Calculated properties

Task: estimate the r2SCAN+rVV10 result for the etch step (*Si)GeCl3 + Cl(g) → *Si• + GeCl4(g) (Cl• breaking the last Ge-Si back bond, from the Ge side) on Si(111), with one H on each top Si atom (1.15 nm² cell) (remark: the saddle covers only a later part of the step; without the halogen atom's spin-orbit coupling).
Answer: ZPVE correction to the saddle-point energy relative to isolated reactants 0.00 eV

Q: What does r2SCAN+rVV10 on r2SCAN geometries give for Al_i in a-Si:H ([H] = 10 at.%) (Fermi level at mid-gap) (remark: not checked against measurements; a learned potential made the glass; the cell was lower at charge 0, which isn't counted)?
A: The q of the most stable charge state is 1 e.

Q: What does HSE06 give for the Au_Si defect in beta-silicon nitride (P6₃/m) (charge +1, spin 1, about C1 symmetry, nucleus: Au with 4 N at 1.94 to 2.14 Å, part of the defect, 1.94 Å from the atom with the most spin)?
A: The spin-up minus spin-down electron count in the atom's Voronoi cell is 0.330 electrons, the l = 0 projected spin population in the atom's PAW sphere is -0.017 electrons, the atomic p spin population ρ_p (PAW sphere) is 0.046 electrons and the d-orbital spin population in the atom's PAW sphere is 0.288 electrons.

Task: estimate the DD-RSH-CAM result for the Moᵢ defect in C-type yttrium oxide (remark: a lower state may be missing; this method missed its lab check on levels).
Answer: emission linewidth at 300 K for hole capture by the +2 charge state 0.66 eV

Task: estimate the CCSD(T)//PBE0-D3(BJ) result for the gas-phase reaction SiI2(CH3)2 → SiI2CH3 + CH3 (remark: not checked against measurements).
Answer: molar enthalpy of reaction at 298 K 368.5 kJ/mol

Task: estimate the HSE06 on r2SCAN+rVV10 geometries result for antipolar o-Hf₀.₅Zr₀.₅O₂ (Pbca) with Ce substituted at 6.25% of the cation sites (clamped to the polar phase's (001) plane at -1% biaxial strain, in its own lowest orientation, one quasi-random Hf15Zr15Ce2O64 cell) (remark: not checked against measurements).
Answer: theoretical E_gap (counting any defect levels) 4.2 eV

Q: What does ωB97M-V//ωB97X-D3(BJ) give for gaseous CrOBr2 (name: dibromooxochromium) (remark: the singlet is spin-contaminated, so the true gap is probably about twice this)?
A: The triplet-to-singlet electronic energy change is 0.45 eV.

Task: estimate the ωB97X-D3(BJ) result for gaseous SiCl2(NHtBu)⁺ (singlet, cation of: (tert-butylamido)dichlorosilicon).
Answer: ZPE 3.931 eV

Task: estimate the HSE06 on r2SCAN geometries result for a Ga atom (bonded to 6 O; 3.98 Å from the defect) at an O vacancy (charge +2; the missing O was bonded to 3 In and 1 Ga; nearest metals In at 2.1 Å, Ga at 2.3 Å, In at 2.5 Å, In at 3.0 Å and Ga at 3.3 Å) in amorphous InGaZnO4 (remark: such values missed their lab check; a learned potential made the glass; includes a lasting rearrangement of the glass).
Answer: ⁷¹Ga quadrupolar coupling constant C_Q 15.2 MHz

Task: estimate the LAK + Boltzmann transport with a constant mean free path result for pyrite-type rhodium diselenide (r2SCAN structure) (remark: the same calculation in r2SCAN missed its lab check).
Answer: Hall carrier concentration n_H at 295 K (from the magnitude of the mean R_H) 2.62 ×10²² cm⁻³ and Hall-effect mobility at 295 K per nm of carrier mean free path 1.99 cm²/(V s)

Q: What does optB88-vdW//rev-vdW-DF2 give for the reaction cyclo[CH2CH2CH2CH2CH2]* → cyclo[CH2CH2CH2CH2CH]* + H* on Si-terminated TiSi(210) (axes b < c < a) (remark: the same calculation in rev-vdW-DF2 missed its lab check)?
A: The E_TS − E_IS, with the adsorbed reactant as initial state is 1.05 eV and the transition-state level on the energy profile, with the gas-phase reactant as zero is 0.42 eV.

Q: What does LDA give for B-doped wurtzite Ga₀.₇₅Sc₀.₂₅N with B on 4.17% of cation sites (stress-free, one quasi-random Ga34Sc12B2N48 cell, uniform polarization reversal through the layered hexagonal structure) (remark: the same calculation in r2SCAN+rVV10 missed its lab check; real films switch at far lower fields)?
A: The forward intrinsic coercive field (maximum-slope estimate from the switching path) is 22.5 MV/cm and the backward intrinsic coercive field (maximum-slope estimate from the switching path) is 22.7 MV/cm.

Q: What does PBEsol + Boltzmann transport with a constant mean free path give for Y5Pd2In4 (Pbam) (r2SCAN structure, axes c < a < b) (remark: not checked against measurements)?
A: The transverse orbital magnetoresistance Δρ/ρ at Bλ = 100 T nm (averaged over three axes) is 3.7 %, the transverse orbital magnetoresistance Δρ/ρ at Bλ = 1000 T nm (averaged over three axes) is 75 %, the three-axis-averaged longitudinal orbital magnetoresistance at Bλ = 100 T·nm is 1.6 % and the three-axis-averaged longitudinal orbital magnetoresistance at Bλ = 1000 T·nm is 20 %.

Q: What does r2SCAN+rVV10 + SOC give for isolated B adatom on an unsupported hBN monolayer (remark: the conduction band edge is a weakly bound state; such values missed their lab check)?
A: The (0/+) level's depth below the conduction band minimum is 3.81 eV and the (−/0) level's depth below the conduction band minimum is 1.35 eV.

Task: estimate the ωB97M-V/SMD//B3LYP-D4 with 12 explicit outer waters plus a DLPNO-CCSD(T) correction found without them result for the exchange equilibrium [SiF₄(OH)₂]^2- + HF <=> [SiF₅(OH)]^2- + H₂O in aqueous medium (remark: not checked against measurements, and ωB97M-V/SMD's mean absolute error on binding constants is 1.8 log units).
Answer: log K at 25 °C 9.4

Q: What does HSE06-D3(BJ)//r2SCAN+rVV10 give for the reaction O-[C6H11]* + HfCp(NMe2)3 → O-Hf(C5H5)(NMe2)2* + [C6H11]NMe2 (HfCp(NMe2)3 = (cyclopentadienyl)tris(dimethylamido)hafnium) at a full inhibitor layer of 3-hexyne (bound by hexyne + H* → C6H11*; 2.5 per nm²) on amorphous HfO2 with 6.7 OH per nm² (1.19 nm² cell) (remark: not checked against measurements; one patch of a glass that a learned potential made; the separated products may be too high)?
A: The ΔE_r for non-interacting reactants going to non-interacting products is -0.23 eV.

Q: What does scalar-relativistic LDA give for a homonuclear pair of neutral calcium atoms in isolation (lowest electronic state found, relative to the separate atoms) (remark: not checked against measurements)?
A: The energy relative to the separated atoms at R = 0.5 Å is 875.1 eV, the energy relative to the separated atoms at R = 0.6 Å is 529.3 eV, the energy relative to the separated atoms at R = 0.7 Å is 331.1 eV, the energy relative to the separated atoms at R = 0.8 Å is 204.1 eV, the energy relative to the separated atoms at R = 0.9 Å is 128.9 eV and the energy relative to the separated atoms at R = 1 Å is 87.66 eV.

Task: estimate the PBEsol result for MgO (Fm-3m) (in tension along [111], other stresses relaxed) (remark: the same calculation in r2SCAN missed its lab check; in r2SCAN an instability sets in before the peak).
Answer: tensile σ_ideal (first true-stress peak) 72.5 GPa

Task: estimate the r2SCAN result for an O atom (bonded to 2 In and 1 Ga; 3.15 Å from the defect) at interstitial H (charge +1; as a hydroxyl; nearest metals Ga at 2.4 Å, In at 2.5 Å, Zn at 2.6 Å, In at 2.6 Å and Zn at 3.0 Å) in amorphous multicomponent oxide with In, Ga and Zn cations in a mole ratio of 2:1:1 (remark: such values missed their lab check; a learned potential made the glass).
Answer: ¹⁷O QCC (C_Q) 4.82 MHz and asymmetry parameter of the nuclear quadrupole interaction 0.51

Q: What does r2SCAN give for the Bᵢ defect in tantalum nitride (TaN) (P6̄m2) (another low site, B next to 3 N, 1.70 Å from the nearest ideal N site) (remark: not checked against measurements)?
A: The relative energy (above r2SCAN's most stable site, which has B next to 1 N, host N displaced off the lattice sites; without zero-point energy) is 0.03 eV.

Task: estimate the r2SCAN+rVV10 result for bilayer In₂S₃ in the α-In₂Se₃ structure with oppositely polarized layers (octahedral sides inward, AbBcA BaCcB stacking) (sites lettered from the bottom, anions in capitals) (remark: not checked against measurements; a layer's own planes slip at some shifts, so it may keep its form only by symmetry).
Answer: vacuum-aligned VBM (upper-side vacuum as zero, at 0.39 of the Γ-to-K path) -5.681 eV, layer 1 character of the valence-band maximum (bottom layer = 1) 50 %, layer 2 character of the valence-band maximum (bottom layer = 1) 50 %, conduction band minimum at Γ relative to the top vacuum level -4.240 eV, projected weight of the lowest-energy conduction band state on layer 1 from the bottom 52 % and projected weight of the lowest-energy conduction band state on layer 2 from the bottom 48 %

Task: estimate the RPBE ΔSCF on r2SCAN+rVV10 geometries result for a surface Ru atom (bonded to 9 Ru, and to Br of the adsorbate; level with the adsorbate-free surface's top heavy atom; one of 6 alike) beside reacted Br2 (split into 2 × Br (on Ru)) on bare Ru(0001) surface (coverage 0.99 per nm²) (remark: other products may be lower).
Answer: Ru 3d5/2 core-level binding energy relative to E_F (calibrated against one experimental peak) 279.69 eV and ruthenium 3d5/2 core-electron binding energy shift (ΔCEBE) from the same level in the substrate -0.30 eV

Task: estimate the ωB97M-V//ωB97X-D3(BJ) result for the gas-phase dissociation InMe(OAc)⁺ → InMe + OAc⁺ (rearranged) (remark: not checked against measurements).
Answer: D(0 K) 4.10 eV

Task: estimate the r2SCAN + T-matrix and Boltzmann transport result for the Oᵢ defect in ZB indium phosphide (neutral, 1e20 defects/cm³) (remark: this method missed its lab check; rough, as an atom is too loosely held to be harmonic).
Answer: LTC at 300 K with the defect modelled as massless and altering only the interatomic force constants 25.9 W/(m K)

Q: What does ωB97M-V//ωB97X-D3(BJ) give for gaseous PH(OH)⁻ (anion of: hydrido(hydroxo)phosphorus)?
A: The 2S+1 (ground state) is 1.

Q: What does optB88-vdW//r2SCAN+rVV10 give for the reaction butanal → butanal* (bound by its C and its O) on amorphous MoO₃ with 4.1 OH/nm² (model of the native oxide on Mo) (1.46 nm² cell) (remark: not checked against measurements; one patch of a glass that a learned potential made)?
A: The reaction energy before product desorption, relative to the separated reactants is -0.68 eV.

Q: What does a collision-limit estimate on PBE0-D3(BJ) give for the gas-phase reaction AlMe2(NHMe) → AlMe2 + NHMe (remark: not checked against measurements)?
A: The log10(k∞,max/s⁻¹) at 200 °C is -25.7, the log10(k∞,max/s⁻¹) at 300 °C is -18.0 and the log10(k∞,max/s⁻¹) at 400 °C is -12.5.

Q: What does r2SCAN-D4//ωB97X-D3(BJ) give for the gas-phase dissociation Mo(NtBu)2Cl → Mo(NtBu)2 + Cl (remark: not checked against measurements; a ground state's spin is unsure)?
A: The ΔE_diss(0 K) is 4.82 eV.

Task: estimate the ωB97M-V//ωB97X-D3(BJ) result for dissociative electron attachment to gas-phase NbFCl₃ yielding F⁻ and NbCl₃ (remark: not checked against measurements).
Answer: 0 K thermochemical limit for the reaction 2.21 eV

Task: estimate the PBEsol + Landauer transport result for P substituting for Al at the Σ3 (112)[1-10] symmetric tilt grain boundary in L12 Al3Sc (0.61 solute atoms per nm²) (remark: the same calculation in r2SCAN missed its lab check on pure metals' clean boundaries; may not be converged).
Answer: impurity-induced excess boundary resistance (resistance × area) 0.020 fΩ m², resistance–area product (RA) 1.75 fΩ m², average probability of electron reflection 49.7 % and Landauer conductance divided by cross-sectional area 0.2837 ×10¹⁵ S/m²

Task: estimate the r2SCAN+rVV10 result for a superlattice of alternating rutile TiO₂ and HfO₂ layers in the (101) orientation (1 and 1 cation planes in turn, stress-free, space group Pc) (remark: not checked against measurements).
Answer: O contribution to the valence band maximum 0.99, Ti weight at the conduction band minimum (CBM) 0.87, O weight at the conduction band minimum (CBM) 0.07 and Hf weight at the conduction band minimum (CBM) 0.06

Task: estimate the PBEsol ΔSCF on r2SCAN geometries result for the N_O-Hᵢ complex in monoclinic gallium oxide (charge 0, on the O site with 3 Ga at 1.84 to 1.94 Å, atom: N with 1 H at 1.03 Å and 3 Ga at 1.88 to 1.96 Å, part of the defect) (remark: such values missed their lab check).
Answer: N 1s core-level shift with respect to N_O in the -1 charge state 1.55 eV